DFT results

Within hybrid DFT (HSE06), V2CrMn (P4/mmm) is found to have a mean density of states in a window of roughly ±0.4 eV centred on EF of 0.482 states/eV per atom.
A neutral Pd vacancy (next to 2 Cu and 10 Pd) in Pd₇Cu (Fm-3m) (32-atom host supercell) was studied in hybrid DFT (HSE06) (remark: doubtful), where its mean density of states in a window of roughly ±0.4 eV centred on EF equals 0.900 states/eV per atom.